Relaxed structures from a DFT study of S at the coincidence interface of Mo(110) with two sheets of graphene

They can include metastable forms and reference structures, such as a clean host or a free molecule. Learned potentials proposed many of the starting structures, and made any amorphous part.

A slab (C88Mo96S), relaxed in r2SCAN+rVV10 with the first 60 atoms held:
185
Lattice="1.8149 10.2666 0 -9.9819 5.1333 0 0 0 30.06" pbc="T T F"
C -5.473 10.73 9.573
C -4.086 11.024 9.614
C -4.894 8.398 9.722
C -5.863 9.403 9.737
C -6.438 11.729 9.739
C -3.52 8.694 9.757
C -3.122 10.023 9.778
C -3.699 12.345 9.825
C -6.036 13.057 9.795
C -4.665 13.352 9.801
C -5.284 7.086 10
C -2.564 7.698 10.038
C -6.088 4.4 10.061
C -4.325 6.07 10.112
C -2.96 6.374 10.145
C -7.204 9.109 10.107
C -1.772 10.313 10.148
C -7.791 11.437 10.077
C -6.99 14.052 10.092
C -4.173 2.376 10.19
C -4.732 4.732 10.185
C -8.411 5.111 10.191
C -7.046 5.419 10.156
C -6.639 6.76 10.165
C 1.209 7.289 10.248
C -1.184 7.99 10.241
C -8.188 10.099 10.226
C -3.769 3.719 10.337
C -2.386 4.034 10.342
C 0.403 4.657 10.347
C -1.989 5.363 10.343
C -0.193 6.996 10.321
C -8.987 7.451 10.337
C -7.604 7.77 10.289
C -0.783 9.33 10.274
C -1.373 11.651 10.318
C -8.371 13.76 10.276
C -1.795 1.696 10.385
C 0.005 3.324 10.447
C -0.593 5.658 10.414
C -9.383 6.122 10.379
C 0.618 9.624 10.358
C -0.797 0.695 10.466
C -1.396 3.029 10.454
Mo -7.962 4.524 12.526
Mo -5.227 4.489 12.514
Mo -3.43 7.044 12.519
Mo -6.158 7.075 12.505
Mo -7.042 9.609 12.515
Mo -7.939 12.18 12.54
Mo -2.529 12.222 12.537
Mo -1.604 1.899 12.626
Mo -2.489 4.467 12.597
Mo 0.206 4.518 12.61
Mo -8.897 7.095 12.6
Mo -0.707 7.073 12.592
Mo -4.327 9.641 12.594
Mo -1.64 9.649 12.56
Mo 1.114 9.608 12.603
Mo -5.235 12.199 12.588
S -6.638 11.051 4.417
C -6.753 10.363 6.19
C -6.323 11.768 6.153
C -4.921 12.049 6.426
C -5.73 9.37 6.455
C -4.369 9.693 6.46
C -3.962 11.039 6.466
C -7.317 12.76 6.525
C -3.391 8.694 6.612
C -8.12 10.086 6.613
C -8.671 12.437 6.635
C -7.339 4.104 6.748
C 0.907 5.961 6.692
C -3.79 7.368 6.746
C -6.137 8.073 6.694
C -2.016 9.002 6.682
C -1.617 10.333 6.735
C -2.596 11.339 6.67
C -4.543 13.358 6.659
C -6.905 14.061 6.727
C -4.012 2.394 6.834
C -4.989 3.399 6.826
C -1.441 6.668 6.834
C -5.161 7.063 6.797
C -7.513 7.763 6.836
C -1.042 7.997 6.756
C 0.334 8.304 6.758
C -4.589 4.727 6.923
C -6.939 5.421 6.882
C -5.564 5.736 6.891
C -0.459 5.663 6.876
C -7.914 6.443 6.943
C -2.813 6.364 6.868
C -8.494 8.778 6.852
C 0.732 9.631 6.858
C -0.25 10.638 6.891
C -7.878 15.068 6.902
C -1.662 1.696 7.014
C -2.642 2.701 6.995
C 0.119 3.335 7.026
C -2.239 4.03 7.03
C -0.861 4.339 7.008
C -3.216 5.037 6.966
C -9.289 6.128 7.007
C -0.285 2.002 7.066
Mo -6.164 3.215 14.708
Mo -3.447 3.212 14.74
Mo -7.05 5.778 14.701
Mo -4.333 5.79 14.698
Mo -2.513 8.336 14.733
Mo 0.204 8.344 14.741
Mo -7.935 8.356 14.732
Mo -5.224 8.353 14.702
Mo -8.848 10.924 14.735
Mo -6.142 10.929 14.714
Mo -3.435 10.903 14.725
Mo -0.723 10.904 14.747
Mo -7.06 13.487 14.734
Mo -0.7 3.216 14.78
Mo -9.772 5.78 14.768
Mo -1.611 5.783 14.761
Mo -1.616 1.932 16.973
Mo -7.956 4.495 16.957
Mo -5.245 4.503 16.955
Mo -2.526 4.504 16.963
Mo 0.214 4.498 16.97
Mo -8.859 7.061 16.963
Mo -6.141 7.063 16.954
Mo -3.431 7.069 16.955
Mo -0.698 7.061 16.969
Mo -7.048 9.631 16.96
Mo -4.335 9.632 16.953
Mo -1.614 9.629 16.967
Mo 1.109 9.634 16.971
Mo -7.957 12.201 16.964
Mo -5.238 12.198 16.955
Mo -2.525 12.2 16.964
Mo -6.149 3.218 19.192
Mo -3.429 3.216 19.193
Mo -0.702 3.215 19.19
Mo -9.775 5.782 19.191
Mo -7.053 5.783 19.192
Mo -4.333 5.782 19.191
Mo -1.611 5.782 19.19
Mo -7.957 8.348 19.193
Mo -5.238 8.347 19.191
Mo -2.519 8.349 19.189
Mo 0.205 8.348 19.197
Mo -8.865 10.914 19.197
Mo -6.144 10.915 19.19
Mo -3.428 10.916 19.191
Mo -0.706 10.916 19.198
Mo -7.052 13.481 19.19
Mo -1.61 1.932 21.426
Mo -7.961 4.501 21.426
Mo -5.24 4.499 21.426
Mo -2.517 4.498 21.427
Mo 0.205 4.499 21.426
Mo -8.869 7.067 21.427
Mo -6.146 7.065 21.425
Mo -3.425 7.064 21.426
Mo -0.703 7.066 21.428
Mo -7.053 9.63 21.426
Mo -4.331 9.632 21.425
Mo -1.61 9.633 21.427
Mo 1.114 9.631 21.428
Mo -7.961 12.198 21.427
Mo -5.24 12.2 21.425
Mo -2.519 12.201 21.426
Mo -6.148 3.216 23.556
Mo -3.425 3.217 23.554
Mo -0.702 3.216 23.555
Mo -9.777 5.782 23.555
Mo -7.055 5.781 23.556
Mo -4.331 5.784 23.555
Mo -1.609 5.782 23.555
Mo -7.961 8.348 23.554
Mo -5.238 8.348 23.556
Mo -2.519 8.35 23.556
Mo 0.205 8.349 23.555
Mo -8.868 10.914 23.554
Mo -6.145 10.915 23.555
Mo -3.426 10.916 23.555
Mo -0.703 10.917 23.554
Mo -7.053 13.481 23.556

A slab (C88Mo96), relaxed in r2SCAN+rVV10 with the first 60 atoms held:
184
Lattice="1.8149 10.2666 0 -9.9819 5.1333 0 0 0 30.06" pbc="T T F"
C -5.473 10.73 9.573
C -4.086 11.024 9.614
C -4.894 8.398 9.722
C -5.863 9.403 9.737
C -6.438 11.729 9.739
C -3.52 8.694 9.757
C -3.122 10.023 9.778
C -3.699 12.345 9.825
C -6.036 13.057 9.795
C -4.665 13.352 9.801
C -5.284 7.086 10
C -2.564 7.698 10.038
C -6.088 4.4 10.061
C -4.325 6.07 10.112
C -2.96 6.374 10.145
C -7.204 9.109 10.107
C -1.772 10.313 10.148
C -7.791 11.437 10.077
C -6.99 14.052 10.092
C -4.173 2.376 10.19
C -4.732 4.732 10.185
C -8.411 5.111 10.191
C -7.046 5.419 10.156
C -6.639 6.76 10.165
C 1.209 7.289 10.248
C -1.184 7.99 10.241
C -8.188 10.099 10.226
C -3.769 3.719 10.337
C -2.386 4.034 10.342
C 0.403 4.657 10.347
C -1.989 5.363 10.343
C -0.193 6.996 10.321
C -8.987 7.451 10.337
C -7.604 7.77 10.289
C -0.783 9.33 10.274
C -1.373 11.651 10.318
C -8.371 13.76 10.276
C -1.795 1.696 10.385
C 0.005 3.324 10.447
C -0.593 5.658 10.414
C -9.383 6.122 10.379
C 0.618 9.624 10.358
C -0.797 0.695 10.466
C -1.396 3.029 10.454
Mo -7.962 4.524 12.526
Mo -5.227 4.489 12.514
Mo -3.43 7.044 12.519
Mo -6.158 7.075 12.505
Mo -7.042 9.609 12.515
Mo -7.939 12.18 12.54
Mo -2.529 12.222 12.537
Mo -1.604 1.899 12.626
Mo -2.489 4.467 12.597
Mo 0.206 4.518 12.61
Mo -8.897 7.095 12.6
Mo -0.707 7.073 12.592
Mo -4.327 9.641 12.594
Mo -1.64 9.649 12.56
Mo 1.114 9.608 12.603
Mo -5.235 12.199 12.588
C -4.594 9.607 6.507
C -4.19 10.939 6.492
C -6.546 11.638 6.539
C -5.171 11.946 6.515
C -3.615 8.602 6.584
C -2.241 8.909 6.618
C -5.968 9.301 6.584
C -1.839 10.239 6.646
C -6.949 10.308 6.596
C -2.817 11.246 6.599
C -7.523 12.644 6.63
C -4.77 13.272 6.639
C -4.233 2.303 6.74
C -5.213 3.309 6.742
C -7.563 4.009 6.736
C 1.087 7.203 6.697
C -4.015 7.277 6.709
C -1.264 7.903 6.707
C -6.367 7.978 6.736
C 0.109 8.21 6.72
C -7.121 13.971 6.719
C -4.812 4.636 6.843
C -7.162 5.335 6.848
C -5.789 5.644 6.838
C 0.686 5.876 6.777
C -3.039 6.273 6.819
C -1.665 6.577 6.802
C -5.388 6.972 6.768
C 0.51 9.538 6.776
C -8.315 10.003 6.761
C -0.47 10.544 6.786
C -8.099 14.975 6.829
C -1.885 1.602 6.912
C -2.865 2.608 6.896
C -3.44 4.944 6.896
C -0.686 5.572 6.877
C -9.512 6.035 6.94
C -8.138 6.342 6.92
C -7.735 7.672 6.876
C -8.715 8.679 6.9
C -0.51 1.908 6.989
C -0.106 3.239 6.995
C -2.463 3.937 6.957
C -1.087 4.245 6.975
Mo -6.164 3.214 14.708
Mo -3.447 3.211 14.74
Mo -7.05 5.777 14.701
Mo -4.333 5.789 14.698
Mo -2.513 8.335 14.733
Mo 0.204 8.343 14.741
Mo -7.935 8.355 14.732
Mo -5.224 8.352 14.702
Mo -8.848 10.923 14.735
Mo -6.142 10.928 14.714
Mo -3.435 10.902 14.725
Mo -0.723 10.903 14.747
Mo -7.059 13.487 14.734
Mo -0.7 3.215 14.78
Mo -9.772 5.779 14.768
Mo -1.611 5.782 14.761
Mo -1.616 1.931 16.973
Mo -7.955 4.494 16.957
Mo -5.245 4.501 16.955
Mo -2.526 4.502 16.963
Mo 0.214 4.496 16.97
Mo -8.858 7.06 16.963
Mo -6.141 7.062 16.954
Mo -3.43 7.067 16.955
Mo -0.698 7.06 16.969
Mo -7.047 9.63 16.96
Mo -4.334 9.631 16.953
Mo -1.614 9.627 16.967
Mo 1.109 9.632 16.971
Mo -7.957 12.199 16.964
Mo -5.238 12.197 16.955
Mo -2.524 12.199 16.964
Mo -6.148 3.216 19.192
Mo -3.428 3.214 19.193
Mo -0.701 3.213 19.19
Mo -9.774 5.78 19.191
Mo -7.053 5.781 19.192
Mo -4.332 5.78 19.192
Mo -1.61 5.78 19.19
Mo -7.957 8.346 19.193
Mo -5.237 8.345 19.191
Mo -2.519 8.347 19.189
Mo 0.206 8.346 19.197
Mo -8.865 10.912 19.197
Mo -6.143 10.913 19.191
Mo -3.427 10.914 19.191
Mo -0.705 10.914 19.198
Mo -7.052 13.479 19.19
Mo -1.609 1.929 21.426
Mo -7.96 4.498 21.426
Mo -5.24 4.497 21.426
Mo -2.517 4.495 21.427
Mo 0.206 4.497 21.426
Mo -8.868 7.064 21.427
Mo -6.145 7.063 21.426
Mo -3.424 7.061 21.426
Mo -0.702 7.064 21.428
Mo -7.052 9.628 21.426
Mo -4.33 9.629 21.425
Mo -1.609 9.631 21.427
Mo 1.114 9.629 21.428
Mo -7.96 12.195 21.427
Mo -5.239 12.197 21.425
Mo -2.518 12.198 21.426
Mo -6.147 3.214 23.557
Mo -3.424 3.214 23.554
Mo -0.701 3.213 23.555
Mo -9.776 5.78 23.555
Mo -7.054 5.778 23.556
Mo -4.33 5.781 23.556
Mo -1.609 5.779 23.555
Mo -7.96 8.345 23.554
Mo -5.237 8.346 23.556
Mo -2.518 8.348 23.556
Mo 0.206 8.346 23.555
Mo -8.867 10.912 23.554
Mo -6.144 10.912 23.555
Mo -3.425 10.914 23.555
Mo -0.702 10.914 23.554
Mo -7.052 13.479 23.556

A slab (C88Mo96), relaxed in r2SCAN+rVV10 with the first 60 atoms held:
184
Lattice="1.8149 10.2666 0 -9.9819 5.1333 0 0 0 30.06" pbc="T T F"
C -5.473 10.73 9.573
C -4.086 11.024 9.614
C -4.894 8.398 9.722
C -5.863 9.403 9.737
C -6.438 11.729 9.739
C -3.52 8.694 9.757
C -3.122 10.023 9.778
C -3.699 12.345 9.825
C -6.036 13.057 9.795
C -4.665 13.352 9.801
C -5.284 7.086 10
C -2.564 7.698 10.038
C -6.088 4.4 10.061
C -4.325 6.07 10.112
C -2.96 6.374 10.145
C -7.204 9.109 10.107
C -1.772 10.313 10.148
C -7.791 11.437 10.077
C -6.99 14.052 10.092
C -4.173 2.376 10.19
C -4.732 4.732 10.185
C -8.411 5.111 10.191
C -7.046 5.419 10.156
C -6.639 6.76 10.165
C 1.209 7.289 10.248
C -1.184 7.99 10.241
C -8.188 10.099 10.226
C -3.769 3.719 10.337
C -2.386 4.034 10.342
C 0.403 4.657 10.347
C -1.989 5.363 10.343
C -0.193 6.996 10.321
C -8.987 7.451 10.337
C -7.604 7.77 10.289
C -0.783 9.33 10.274
C -1.373 11.651 10.318
C -8.371 13.76 10.276
C -1.795 1.696 10.385
C 0.005 3.324 10.447
C -0.593 5.658 10.414
C -9.383 6.122 10.379
C 0.618 9.624 10.358
C -0.797 0.695 10.466
C -1.396 3.029 10.454
Mo -7.962 4.524 12.526
Mo -5.227 4.489 12.514
Mo -3.43 7.044 12.519
Mo -6.158 7.075 12.505
Mo -7.042 9.609 12.515
Mo -7.939 12.18 12.54
Mo -2.529 12.222 12.537
Mo -1.604 1.899 12.626
Mo -2.489 4.467 12.597
Mo 0.206 4.518 12.61
Mo -8.897 7.095 12.6
Mo -0.707 7.073 12.592
Mo -4.327 9.641 12.594
Mo -1.64 9.649 12.56
Mo 1.114 9.608 12.603
Mo -5.235 12.199 12.588
C -4.534 9.334 6.518
C -4.13 10.665 6.479
C -6.488 11.365 6.518
C -5.112 11.673 6.487
C -3.556 8.329 6.61
C -2.182 8.636 6.629
C -5.909 9.029 6.601
C -6.889 10.035 6.6
C -1.779 9.966 6.634
C -2.757 10.973 6.581
C -7.464 12.371 6.6
C -4.71 13 6.605
C -5.153 3.037 6.722
C 1.146 6.93 6.688
C -3.956 7.005 6.749
C -1.205 7.63 6.723
C 0.168 7.937 6.71
C 0.57 9.266 6.748
C -2.358 12.297 6.721
C -7.062 13.7 6.677
C -5.689 14.004 6.698
C -4.754 4.362 6.847
C -7.103 5.062 6.831
C -5.73 5.371 6.845
C 0.746 5.604 6.791
C -1.606 6.305 6.836
C -5.329 6.7 6.797
C -6.307 7.707 6.761
C -8.255 9.731 6.776
C -0.41 10.272 6.763
C -8.039 14.703 6.791
C -1.825 1.33 6.894
C -2.806 2.335 6.887
C -3.382 4.671 6.92
C -0.626 5.3 6.905
C -9.453 5.762 6.916
C -2.98 6.001 6.858
C -8.079 6.069 6.911
C -7.676 7.4 6.889
C -8.655 8.407 6.916
C -0.451 1.635 6.979
C -0.047 2.966 7.006
C -2.404 3.664 6.972
C -1.028 3.972 6.998
Mo -6.164 3.214 14.708
Mo -3.448 3.211 14.74
Mo -7.051 5.778 14.701
Mo -4.334 5.789 14.698
Mo -2.514 8.336 14.733
Mo 0.204 8.344 14.741
Mo -7.936 8.355 14.732
Mo -5.224 8.352 14.702
Mo -8.848 10.924 14.735
Mo -6.143 10.928 14.714
Mo -3.435 10.903 14.725
Mo -0.724 10.903 14.747
Mo -7.06 13.487 14.734
Mo -0.7 3.215 14.78
Mo -9.772 5.779 14.768
Mo -1.611 5.782 14.761
Mo -1.617 1.931 16.973
Mo -7.956 4.494 16.957
Mo -5.246 4.501 16.956
Mo -2.527 4.503 16.963
Mo 0.213 4.497 16.97
Mo -8.86 7.06 16.963
Mo -6.142 7.062 16.954
Mo -3.432 7.068 16.956
Mo -0.699 7.06 16.97
Mo -7.048 9.63 16.961
Mo -4.336 9.631 16.953
Mo -1.615 9.627 16.967
Mo 1.108 9.633 16.971
Mo -7.958 12.199 16.965
Mo -5.239 12.197 16.955
Mo -2.526 12.199 16.964
Mo -6.15 3.217 19.192
Mo -3.43 3.215 19.194
Mo -0.703 3.214 19.19
Mo -9.776 5.781 19.192
Mo -7.054 5.781 19.192
Mo -4.334 5.781 19.192
Mo -1.612 5.781 19.19
Mo -7.958 8.347 19.193
Mo -5.239 8.346 19.191
Mo -2.52 8.348 19.189
Mo 0.204 8.347 19.197
Mo -8.867 10.913 19.197
Mo -6.145 10.913 19.191
Mo -3.429 10.915 19.191
Mo -0.707 10.915 19.198
Mo -7.053 13.48 19.19
Mo -1.611 1.93 21.427
Mo -7.962 4.499 21.427
Mo -5.242 4.497 21.426
Mo -2.519 4.496 21.427
Mo 0.204 4.498 21.426
Mo -8.87 7.065 21.427
Mo -6.147 7.064 21.426
Mo -3.426 7.062 21.426
Mo -0.704 7.065 21.428
Mo -7.054 9.629 21.426
Mo -4.332 9.63 21.425
Mo -1.611 9.632 21.428
Mo 1.112 9.63 21.428
Mo -7.962 12.196 21.428
Mo -5.241 12.198 21.425
Mo -2.52 12.199 21.427
Mo -6.149 3.215 23.557
Mo -3.426 3.215 23.555
Mo -0.703 3.214 23.556
Mo -9.778 5.781 23.555
Mo -7.056 5.779 23.556
Mo -4.332 5.782 23.556
Mo -1.611 5.78 23.555
Mo -7.962 8.346 23.554
Mo -5.239 8.347 23.556
Mo -2.52 8.348 23.556
Mo 0.204 8.347 23.555
Mo -8.87 10.913 23.554
Mo -6.146 10.914 23.555
Mo -3.428 10.914 23.555
Mo -0.704 10.915 23.554
Mo -7.054 13.48 23.556
